Calculated properties

Calculations on 2H-niobium disulfide with PBEsol yield a charge-current spin polarization Pj (majority spin positive) of 0.0 %.
With HSE06+D3, we obtain for Cl4LiZr in P2/m a mean atomic volume of 21.7 Å3/atom.
With r²SCAN+rVV10, we obtain for thallium vanadium sulfide (Tl3VS4) in I-43m a mean refractive index change per unit pressure of 64.35 10⁻³ per GPa, a maximum stress-optic coefficient of 39.44 per TPa, a largest longitudinal-mode acousto-optic figure of merit of 246.7 10⁻¹⁵ s³/kg and a largest Brillouin scattering figure of merit n⁷p²/ρv of 3498.3 10⁻⁹ m² s/kg.
Calculations on MgH2 in I41/amd (carriers: holes) with PBEsol, with the gap widened to HSE06's yield an ε∞ (scissor-corrected to the HSE06 gap) of 3.3 and a static permittivity εs (HSE06-corrected band gap) of 7.6.
Calculations on KSb3Se8Sm2 in Pnma with r²SCAN+rVV10 yield a mean atomic volume of 27.1 Å3/atom.
With rev-vdW-DF2, we obtain for nitrosonium tetrafluoroborate ((NO)(BF4)) in C2 a net magnetization of 0.00 Bohr magnetons per atom.
Calculations on monoclinic double perovskite CrO6SbSr2 in C2/m with r²SCAN+U yield a minimum energy spacing between the highest and second-highest valence bands near the band edge of 0.19 eV, a hole effective mass in the lightest direction of 2.21 m0, an effective hole mass mh* along the direction of largest mass of 4.53 m0 and a VB1–VB2 splitting at the VBM of 0.30 eV.
With r2SCAN, we obtain for O6RbTaW in P41 an E_form of -2.70 eV per atom.